Simulation summary

slab model of the monoclinic ZrO2 (-111) surface (P21/c, free-standing, 5 cation layers), clean film held at +3% biaxial lattice strain / one-shot HSE06 on r2SCAN+rVV10 orbitals and geometries (remark: not checked against measurements; the k-mesh can miss a band edge) / two-surface average ionization energy (IE) 7.45 eV / electron affinity E_vac − E_C (avg. of both sides) 2.27 eV / calculated electronic band gap (counting any surface states) 5.2 eV
Pca2_1 HfO2 (100) slab in vacuum (8 cation layers), c-axis polarization, 2 H2O added to each side of the slab, in-plane cell area 25 Å² / r2SCAN+rVV10 (remark: the same calculation in HSE06 missed its lab check; sensitive to the arrangement of H; the k-mesh can miss a band edge) / ionisation energy I from bulk E_v (mean of top and bottom faces) 6.25 eV